compound; space group; functional; G [GPa]; E-modulus [GPa]
NiPS3; C2/m; r2SCAN+rVV10; 26; 64
Ca2Rh6B; Fm-3m; DFT-PBEsol; 71; 188
Ba4Zn2O; P4/nmm; DFT-PBEsol; 17; 41
Y2NiRu; Fm-3m; DFT-r2SCAN; 49; 126
RuRh5Pd4Al8Ge2; I-4m2; DFT-r2SCAN; 55; 146
La11Rh4In9; Cmmm; DFT-r2SCAN; 27; 70
Ni2As2O7; P-3; r2SCAN+rVV10; 62; 158
InNb6Te3Se5; P-6; DFT-r2SCAN; 48; 119
La3HfN4; R-3m; DFT-r2SCAN; 86; 218
HfTaMoO6; P21/c; r2SCAN+U+rVV10; 81; 216
ScIn2Te4; Cmmm; DFT-r2SCAN; 22; 55
ThMn7Pt24; Pm-3m; DFT-r2SCAN; 76; 203
Pt2HfIn; Fm-3m; DFT-PBEsol; 30; 86
Ni5PtN2; Cmmm; DFT-r2SCAN; 76; 206
La4Si4O13; Pc; DFT-r2SCAN; 48; 123
MgPt3; P63/mmc; DFT-r2SCAN; 74; 197